First-principles data

According to DFT-PBEsol, a sheet of InSiTe3 (-3% biaxial strain in its plane) has a hole conductivity effective mass (directional harmonic mean) of 0.240 mₑ, an E(ε) − E(0) of 17.78 meV atom⁻¹ and an average in-plane stress (tensile positive) of -2.360 N/m.

According to mBJ, β-NaFeO2-type ZnGeN2 (uniaxial strain ε = +0.75% along [100]) has a hole conductivity effective mass (directional harmonic mean) of 0.638 mₑ.

At the WC level, HgCdMg2Te4 [I-4, tetragonal] (-3% biaxial strain parallel to (001)) shows a hole conductivity effective mass (directional harmonic mean) of 0.249 mₑ.

At the DFT-r2SCAN level, Ba3SnO4 [Pmm2] (remark: doubtful) shows a hole conductivity effective mass (directional harmonic mean) of 0.954 mₑ.

At the DFT (LDA) level, Pb2SrTe3 [Immm, orthorhombic] shows a hole conductivity effective mass (directional harmonic mean) of 0.152 mₑ, a G_Hill of 24.62 GPa, a Young's modulus (Voigt–Reuss–Hill average) of 62.94 GPa, a Poisson's ratio (Voigt–Reuss–Hill average) of 0.278 and a polycrystalline longitudinal sound velocity of 3.317 km s⁻¹.

At the GLLB-SC level, Cd2GeS4 [I-42m, tetragonal] shows a hole conductivity effective mass (directional harmonic mean) of 0.909 mₑ.

At the DFT-HSE06 level, HfO2 [P42/nmc, tetragonal] (remark: doubtful) shows a hole conductivity effective mass (directional harmonic mean) of 1.167 mₑ.

According to rev-vdW-DF2, PdZrHfS6 [P1, triclinic] (-1% biaxial strain parallel to (010)) (remark: doubtful) has a hole conductivity effective mass (directional harmonic mean) of 1.486 mₑ.

At the DFT-PBEsol level, zinc-blende Si0.5Ge0.5 [F-43m, cubic] shows a hole conductivity effective mass (directional harmonic mean) of 0.146 mₑ.

According to DFT-r2SCAN, Ga6InAs7 [R3m, rhombohedral] has a hole conductivity effective mass (directional harmonic mean) of 0.145 mₑ.

According to r²SCAN+D3(BJ), C6H7N3O3 [P21/c, monoclinic] (+0.8% biaxial strain parallel to (001)) has a hole conductivity effective mass (directional harmonic mean) of 5.235 mₑ, an E(ε) − E(0) of 0.082 meV atom⁻¹ and an average in-plane stress (tensile positive) of 0.258 GPa.

According to DFT-PBEsol, Al2Ga3InN6 [R3, rhombohedral] (-2% biaxial strain parallel to (11-20)) has a hole conductivity effective mass (directional harmonic mean) of 0.562 mₑ, an E(ε) − E(0) of 10.78 meV atom⁻¹ and an average in-plane stress (tensile positive) of -7.384 GPa.